compound & space group & method & ΔEf [eV/atom] \\
\hline
Hf₂Rh₂AsP & No. 115 & SevenNet-0 (machine-learned potential) & -0.89 \\